Calculated properties

At the r²SCAN level, Ti4CrMnInAl (space group P4/mmm) shows a total magnetic moment per atom of 0.02 μB/atom. According to r²SCAN, the (110) surface of cubic BaBiO3 (space group Fm-3m) has a specific surface energy of 0.58 J/m^2.